Simulation summary

According to r2SCAN meta-GGA, amorphous Ti56Ta34Zr10 oxide (remark: a learned potential made the glass) has an ε(0) of 25.3. According to r2SCAN meta-GGA, glassy CoWB (atomic ratio Co:W:B = 82:5:13) (remark: a learned potential made the glass) has a dens. of 9.382 g/cm³, a mean coordination number ⟨r⟩ of 12.3, a bond length (mean) of 2.451 Å and a formation energy relative to the pure elements of 0.0987 eV/atom. According to r2SCAN with HSE06's shift, Hf–Si–Al–O glass (18.9 at.% Hf, 9 at.% Si, 6.5 at.% Al and 65.6 at.% O) (remark: a learned potential made the glass) has a computed Tauc gap of 5.85 eV and a refractive index at 633 nm of 1.859. According to r2SCAN meta-GGA, La–Hf–O–N glass (25 at.% La, 13.4 at.% Hf, 56 at.% O and 5.5 at.% N) (remark: a learned potential made the glass) has an ε(0) of 23.2. According to r2SCAN meta-GGA, amorphous Al44Ta39Hf17 oxide (remark: a learned potential made the glass) has an ε(0) of 13.7. At the HSE06 hybrid DFT level, amorphous Ge31Ga13Se42.6Te13.4 (remark: a learned potential made the glass) shows a computed gap without tail states of 1.85 eV. At the r2SCAN+rVV10 level, Zr–La–Si–O glass (18.7 at.% Zr, 12 at.% La, 4.6 at.% Si and 64.7 at.% O) (remark: a learned potential made the glass) shows a dens. of 5.433 g/cm³, an elastic modulus (E) of 102 GPa, an average coordination number of the cations of 6.31, a bond length (mean) of 2.231 Å and a formation energy relative to the pure elements of -3.63 eV/atom. At the r2SCAN with HSE06's shift level, SiN0.887 glass (2.685 g/cm3) (remark: a learned potential made the glass; this method failed a lab check: refractive index) shows a refractive index at 633 nm of 2.603. At the r2SCAN meta-GGA level, Hf–Nb–Al–La–O glass (17.4 at.% Hf, 7.7 at.% Nb, 4.7 at.% Al, 3.7 at.% La and 66.6 at.% O) (remark: a learned potential made the glass) shows an ε(0) of 19.3. According to r2SCAN+rVV10, amorphous Pb44La29Te27 oxide (remark: a learned potential made the glass) has a dens. of 6.595 g/cm³, an elastic modulus (E) of 33.1 GPa, an average coordination number of the cations of 4.83, a bond length (mean) of 2.328 Å and a formation energy relative to the pure elements of -1.97 eV/atom. At the r2SCAN with HSE06's shift level, Hf–Zr–La–O glass (27.9 at.% Hf, 4 at.% Zr, 1.7 at.% La and 66.4 at.% O) (remark: a learned potential made the glass) shows a computed Tauc gap of 5.36 eV and a refractive index at 633 nm of 2.109. According to r2SCAN meta-GGA, Ta–Hf–Y–O glass (14.2 at.% Ta, 10.3 at.% Hf, 7.7 at.% Y and 67.7 at.% O) (remark: a learned potential made the glass) has an ε(0) of 19.5. According to r2SCAN+rVV10, amorphous Ta91Ti9 oxide (remark: a learned potential made the glass) has a dens. of 7.265 g/cm³, an elastic modulus (E) of 94.1 GPa, an average coordination number of the cations of 5.62, a bond length (mean) of 1.954 Å and a formation energy relative to the pure elements of -3.05 eV/atom. According to r2SCAN meta-GGA, Zr–Hf–O glass (31 at.% Zr, 2.3 at.% Hf and 66.7 at.% O) (remark: a learned potential made the glass) has an ε(0) of 24.2. At the r2SCAN meta-GGA level, In–Sn–W–Mg–O glass (25.8 at.% In, 7.1 at.% Sn, 2.6 at.% W, 1.9 at.% Mg and 62.6 at.% O) (remark: a learned potential made the glass) shows an ε(0) of 15.3. According to r2SCAN+rVV10, Hf–Y–Zr–O glass (15.8 at.% Hf, 10.9 at.% Y, 8.4 at.% Zr and 64.9 at.% O) (remark: a learned potential made the glass) has a dens. of 7.241 g/cm³, an elastic modulus (E) of 132 GPa, an average coordination number of the cations of 6.41, a bond length (mean) of 2.174 Å and a formation energy relative to the pure elements of -3.76 eV/atom. According to r2SCAN+rVV10, Al–Si–Zr–O glass (18.6 at.% Al, 14.2 at.% Si, 3.6 at.% Zr and 63.6 at.% O) (remark: a learned potential made the glass) has a dens. of 3.078 g/cm³, an elastic modulus (E) of 110 GPa, an average coordination number of the cations of 4.51, a bond length (mean) of 1.786 Å and a formation energy relative to the pure elements of -3.12 eV/atom. At the HSE06 hybrid DFT level, La–Si–O–N glass (20.8 at.% La, 20 at.% Si, 35.6 at.% O and 23.7 at.% N) (remark: a learned potential made the glass) shows a computed band gap including tail states of 4.04 eV. According to r2SCAN+D3, GeAsTeSe glass (atomic ratio Ge:As:Te:Se = 18:31:41.8:9.2) (remark: a learned potential made the glass) has a computed gap without tail states of 1.12 eV. According to r2SCAN+rVV10, Si–Sr–B–O glass (24.4 at.% Si, 8.9 at.% Sr, 3.7 at.% B and 63.1 at.% O) (remark: a learned potential made the glass) has a dens. of 2.922 g/cm³, an elastic modulus (E) of 62.0 GPa, an average coordination number of the cations of 4.60, a bond length (mean) of 1.959 Å and a formation energy relative to the pure elements of -3.04 eV/atom. According to r2SCAN with HSE06's shift, Al–Si–Hf–O glass (17.8 at.% Al, 10.2 at.% Si, 8.3 at.% Hf and 63.7 at.% O) (remark: a learned potential made the glass) has a computed Tauc gap of 5.96 eV and a refractive index at 633 nm of 1.722. According to r2SCAN with HSE06's shift, Sn–Ga–Zn–O glass (18.9 at.% Sn, 14.4 at.% Ga, 3.7 at.% Zn and 63 at.% O) (remark: a learned potential made the glass) has a refractive index at 633 nm of 1.997. According to r2SCAN with HSE06's shift, amorphous Sn66Ga34 oxide (remark: a learned potential made the glass) has a refractive index at 633 nm of 2.022. At the r2SCAN with HSE06's shift level, Zn–Ga–Ge–O glass (30.9 at.% Zn, 10.9 at.% Ga, 3.6 at.% Ge and 54.5 at.% O) (remark: a learned potential made the glass) shows a refractive index at 633 nm of 1.948. At the r2SCAN with HSE06's shift level, GaGeTe glass (atomic ratio Ga:Ge:Te = 14:29:57) (remark: a learned potential made the glass; this method failed a lab check: Tauc gap, between like materials) shows a computed Tauc gap of 0.557 eV. According to r2SCAN+rVV10, AsTeSe glass (atomic ratio As:Te:Se = 10:29:61) (remark: a learned potential made the glass) has a dens. of 4.835 g/cm³, an elastic modulus (E) of 15.3 GPa, a mean coordination number ⟨r⟩ of 2.19, a bond length (mean) of 2.524 Å and a formation energy relative to the pure elements of 0.0713 eV/atom. At the r2SCAN+rVV10 level, Si–B–O–N glass (26.9 at.% Si, 11.5 at.% B, 42.5 at.% O and 19.1 at.% N) (remark: a learned potential made the glass) shows a dens. of 2.335 g/cm³, an elastic modulus (E) of 87.6 GPa, an average coordination number of the cations of 3.66, a bond length (mean) of 1.603 Å and a formation energy relative to the pure elements of -2.17 eV/atom. According to r2SCAN with HSE06's shift, Al–Si–O–N glass (23.6 at.% Al, 15.1 at.% Si, 52.7 at.% O and 8.6 at.% N) (remark: a learned potential made the glass) has a computed Tauc gap of 5.70 eV and a refractive index at 633 nm of 1.685. At the r2SCAN+rVV10 level, SiC1.381 glass (2.795 g/cm3) (remark: a learned potential made the glass) shows an elastic modulus (E) of 300 GPa, a bond length (mean) of 1.870 Å, a formation energy relative to the pure elements of 0.292 eV/atom and a hydrostatic stress (compression positive) of -7.4 GPa. According to r2SCAN+rVV10, amorphous As30Ge24S26Se20 (remark: a learned potential made the glass) has a dens. of 3.927 g/cm³, an elastic modulus (E) of 22.1 GPa, a mean coordination number ⟨r⟩ of 2.77, a bond length (mean) of 2.374 Å and a formation energy relative to the pure elements of -0.110 eV/atom. According to r2SCAN+rVV10, Si–La–Zn–O glass (20.7 at.% Si, 13.4 at.% La, 2.2 at.% Zn and 63.7 at.% O) (remark: a learned potential made the glass) has a dens. of 4.202 g/cm³, an elastic modulus (E) of 73.9 GPa, an average coordination number of the cations of 5.17, a bond length (mean) of 2.100 Å and a formation energy relative to the pure elements of -3.25 eV/atom. According to r2SCAN meta-GGA, amorphous Ti58Ta42 oxide (remark: a learned potential made the glass) has an ε(0) of 24.2.